Calculated properties

ωB97M-V/SMD//B3LYP-D4 run on aqueous HF-assisted H2O2 oxidation of the Si-H bond of SiH2(GeH3)-H, a cluster model for SiGe, microsolvated with 3 more H2O, 1 mol/L etchant, pre-formed etchant complex, alternative route, oxidation in a single step (remark: this method missed its lab check; probably too high, as this functional overestimates saddles with a long O-O bond) finished: Gibbs energy barrier at 25 °C (largest rise from the reactants or any minimum reached first) = 165.0 kJ/mol
DD-PBE0 on HSE06 geometries run on cubic Y2O3 (Ia-3), Ca on Y's site next to a vacancy of O, charge 0, spin 1/2, on the Y site with 6 O at a mean 2.28 Å, about C1 symmetry, nucleus: Y with 5 O at 2.20 to 2.31 Å, 4.24 Å from the atom with the most spin finished: net spin on the atom (in its Voronoi cell) = 0.226 electrons
DFT-PBEsol run on a-InGaZnO4 (6.9 OH/nm²), band of the Si-H stretch of SiH3 bonded to O (the highest in wavenumber of 3 such; one mode per cell) at the reacting site before the step O-H* + O-SiH3* → (O)2SiH2* + H2 (earlier: SiH3(NiPr2) binds at O-H and loses NiPr2 as HNiPr2), cell area 1.2 nm² (remark: such values missed their lab check in r2SCAN+rVV10; one small patch, and a learned potential made the glass) finished: harmonic wavenumber = 2156 cm-1
HSE06 ΔSCF on r²SCAN geometries run on 3C-GaP, oxygen substitutional on phosphorus adjacent to hydrogen in an interstitial position, charge +2, atom: P with 4 Ga at 2.31 to 2.42 Å, 2.8 Å from the defect (remark: such values missed their lab check, which had only other elements; one k-point can split like atoms by about 0.3 eV) finished: core-level P 2p binding-energy shift (relative to the perfect crystal) = 0.79 eV
r²SCAN+rVV10 run on pristine Ir(111), band of the antisymmetric Ru-C stretch of CH bonded to two C and Ru (mixed with the skeletal bend at CH bonded to two C and Ru; 2 modes per cell) at the reacting site after the step RuCp2 → Ru(C5H5)* + C5H5*, cell area 1.0 nm² (remark: such values missed their lab check in r2SCAN+rVV10; the product may have lower forms) finished: harmonic wavenumber of the band's lowest mode = 320 cm-1, harmonic wavenumber of the band's highest mode = 342 cm-1
rev-vdW-DF2 run on bare CoSi2(111), ending in a Si-Co-Si trilayer, ordered monolayer of the thiol C18H38S (R-SH → RS* + ½ H2, R = octadecyl), 5.47 molecules/nm², 2 per cell (remark: not checked against measurements) finished: reaction energy per molecule (from the uncoated surface and the gas, negative if favourable) = -1.43 eV, reaction energy per area (from the uncoated surface and the gas, negative if favourable) = -7.8 eV/nm², work function of the uncoated surface = 5.30 eV
HSE06 on r²SCAN geometries run on amorphous In-Ga oxide (In:Ga = 1:5), O atom (bonded to 2 In and 2 Ga at 1.90 to 2.32 Å), defect-free, quenched sample 4 (remark: such values missed their lab check; a learned potential made the glass) finished: quadrupole coupling C_Q of ¹⁷O = 2.28 MHz
DFT-r2SCAN run on VN (P-6m2), lithium substitutional on vanadium (remark: not checked against measurements) finished: solution energy (against bulk Li and bulk V) = 2.94 eV
r²SCAN with HSE06 band edges run on B-Nb2O5 (C2/c), Rh on Nb's site (remark: a further charge may be stable) finished: highest stable charge = 2 e, lowest stable charge = -2 e
G0W0@ωB97X-D3(BJ)//ωB97X-D3(BJ) run on gaseous WOI, name: iodooxotungsten (remark: not checked against measurements) finished: binding energy of occupied level 1 (counted from the highest, with levels of like energy grouped) = 8.7 eV, binding energy of occupied level 2 (counted from the highest, with levels of like energy grouped) = 9.2 eV, binding energy of occupied level 3 (counted from the highest, with levels of like energy grouped) = 9.5 eV, binding energy of occupied level 4 (counted from the highest, with levels of like energy grouped) = 10.4 eV, binding energy of occupied level 5 (counted from the highest, with levels of like energy grouped) = 10.5 eV, binding energy of occupied level 6 (counted from the highest, with levels of like energy grouped) = 10.8 eV
r²SCAN+rVV10 run on ZrCl4 on alpha-cristobalite SiO2(101) bearing 4.9 surface NH2 groups per nm², molecular adsorption, coverage 0.61 nm⁻² (remark: the surface is metastable, as it has a lower form) finished: deformation energy of the surface = 0.52 eV, deformation energy of the adsorbate = 1.01 eV, interaction energy of the deformed adsorbate and surface = -3.23 eV, nonlocal dispersion term of the adsorption energy = -0.48 eV, zero-point energy change on adsorption = 0.02 eV, highest harmonic wavenumber of the adsorbate = 390 cm-1
PBEsol on HSE06 geometries run on beta-Ga2O3, carbon substitutional on oxygen adjacent to a zinc substitutional on gallium, charge 0, spin 1/2, on the Ga site with 4 O at a mean 1.84 Å and the O site with 3 Ga at a mean 1.87 Å, about C1 symmetry, nucleus: O with 1 C at 1.46 Å and 2 Ga at 2.00 Å, 1.46 Å from the atom with the most spin finished: isotropic ¹⁷O hyperfine coupling a = -3.81 MHz, axial ¹⁷O hyperfine coupling b (A∥ = a + 2b) = -10.4 MHz, quadrupole coupling eQVzz/h of ¹⁷O = -6.50 MHz, net spin on the atom (in its Voronoi cell) = 0.061 electrons
PBEsol (partly with r²SCAN force constants) + T-matrix run on cubic AlAs, oxygen in an interstitial position, neutral charge state (remark: not checked against measurements; from a small supercell, whose images affect the defect strongly; rough, as an atom is too loosely held to be harmonic) finished: lowest resonant phonon-scattering frequency (sharp or broad, from the scattering phase shifts) = 0.24 THz
PBEsol ΔSCF on r²SCAN+rVV10 geometries run on bare anatase TiO2(101), surface Ti atom (bonded to 5 O, and to F of the adsorbate; 0.8 Å below the adsorbate-free surface's top heavy atom) beside reacted SiF4 (split into F3Si (on O and Ti) and F (on Ti)), coverage 0.86 per nm² (remark: its lab check passed, but had no case like this; its calibration, in a metal, may not carry over; other products may be lower; less sure for a transition metal in a compound) finished: core-level Ti 2p3/2 binding energy (from the vacuum level of the adsorbate-free surface, calibrated to one measured line) = 462.92 eV
PBEsol on r²SCAN geometries run on Nb4N3 (I4/mmm), interstitial Ir (remark: not checked against measurements) finished: solution energy (against bulk Ir) = 4.70 eV
HSE06 on r²SCAN geometries run on Ga-Zn-O in the amorphous phase (Ga:Zn at. ratio 1:2), O atom (of those within 4 Å) whose 1s level changes most at an O vacancy holding two H (charge 0) (remark: such values missed their lab check; a learned potential made the glass; some sites include a lasting rearrangement of the glass) finished: size of the quadrupole coupling C_Q of ¹⁷O (mean over 7 sites) = 3.41 MHz, size of the quadrupole coupling C_Q of ¹⁷O (lowest of 7 sites) = 1.90 MHz, size of the quadrupole coupling C_Q of ¹⁷O (highest of 7 sites) = 4.93 MHz, scatter (1σ) of the size of the quadrupole coupling C_Q of ¹⁷O (over 7 sites) = 1.08 MHz